At the HSE06-D3(BJ)//r2SCAN+rVV10 level, a neutral Se atom on As's site in clean GaAs(111)A-2×2 (1.66 nm² cell) (remark: r2SCAN+rVV10 missed its lab check; may include the trapping of the dopant's carrier) shows a segregation energy from the sixth atomic layer to the second atomic layer (a threefold site) (negative if favourable) of -0.63 eV.
At the HSE06-D3(BJ)//r2SCAN+rVV10 level, a neutral S atom on As's site in clean GaAs(111)A-2×2 (1.66 nm² cell) (remark: r2SCAN+rVV10 missed its lab check; may include the trapping of the dopant's carrier) shows a segregation energy from the sixth atomic layer to the second atomic layer (a threefold site) (negative if favourable) of -0.67 eV.